Computed values

Task: estimate the DFT (r2SCAN) result for Sc3Rh2Ir [P-3m1].
Answer: imaginary dielectric function ε2 (interband only) at 0.5 eV 103, imaginary dielectric function ε2 (interband only) at 0.75 eV 79, imaginary dielectric function ε2 (interband only) at 1 eV 43, imaginary dielectric function ε2 (interband only) at 1.25 eV 27, imaginary dielectric function ε2 (interband only) at 1.5 eV 20 and imaginary dielectric function ε2 (interband only) at 2 eV 9.5

Q: What does DFT (r2SCAN) give for K(IF₅)₂(HF₂) [I4/mcm]?
A: The formation energy per atom is -1.89 eV atom⁻¹.